DFT results

MACE-MPA-0 (machine-learned potential) gives LiMnO2 [P2/c] a highest phonon frequency at q = 0 for the cell used in the calculation of 568.0 cm⁻¹.
r2SCAN gives CaMg3H4N4 [P2] a highest phonon frequency at q = 0 for the cell used in the calculation of 3282 cm⁻¹.
HSE06 predicts that MgCd2HgTe4 [P-42m] has a highest phonon frequency at q = 0 for the cell used in the calculation of 244.3 cm⁻¹ and a mixing enthalpy with respect to P-43m MgCd3Te4 and P-43m MgHg3Te4 of 1.300 meV atom⁻¹.
r2SCAN predicts that germanium ditelluride [Pbcn] has a highest phonon frequency at q = 0 for the cell used in the calculation of 161.0 cm⁻¹.
HSE06 predicts that ordered ZnSn0.25Ge0.75N2 [P1] has a highest phonon frequency at q = 0 for the cell used in the calculation of 781.5 cm⁻¹ and a mixing enthalpy with respect to Pna21 ZnGeN2 and Pna21 ZnSnN2 of 10.99 meV atom⁻¹.
HSE06+D3(BJ) gives Hf3ZrS8 [Pm] a highest phonon frequency at q = 0 for the cell used in the calculation of 359.3 cm⁻¹ and a mixing enthalpy with respect to R-3m HfS2 and R-3m ZrS2 of 0.392 meV atom⁻¹.
HSE06 predicts that CuSrBaLiO4 [Pmmm] has a highest phonon frequency at q = 0 for the cell used in the calculation of 584.0 cm⁻¹ and a mixing enthalpy with respect to P4/mmm LiSr2CuO4 and P4/mmm LiBa2CuO4 of 13.35 meV atom⁻¹.
SOGGA gives magnesium selenide [I-4m2] a highest phonon frequency at q = 0 for the cell used in the calculation of 302.5 cm⁻¹.
EAM (force field) gives PtW [Pmma] a highest phonon frequency at q = 0 for the cell used in the calculation of 149.4 cm⁻¹.
HSE06+D3 gives TiSeHI [Cm] a highest phonon frequency at q = 0 for the cell used in the calculation of 1012 cm⁻¹.
HSE06 predicts that HfCa6O8 [Fm-3m] has a highest phonon frequency at q = 0 for the cell used in the calculation of 625.2 cm⁻¹.
PET-MAD-S 1.6+D3(BJ) (machine-learned potential) gives W2S3Te [Pm] a highest phonon frequency at q = 0 for the cell used in the calculation of 409.6 cm⁻¹.
PET-OMat-S (machine-learned potential) gives SnPb2STe2 [Imm2] a highest phonon frequency at q = 0 for the cell used in the calculation of 152.9 cm⁻¹.
r2SCAN gives BaTaNbO6 [Cm] a highest phonon frequency at q = 0 for the cell used in the calculation of 850.4 cm⁻¹ and a mixing enthalpy with respect to C2/m BaTa2O6 and C2/m BaNb2O6 of -0.148 meV atom⁻¹.
rVV10 predicts that Bi2Te2S [C2/m] has a highest phonon frequency at q = 0 for the cell used in the calculation of 183.3 cm⁻¹.
r²SCAN+D4 gives Ga3PO7 [R3m] a highest phonon frequency at q = 0 for the cell used in the calculation of 1144 cm⁻¹.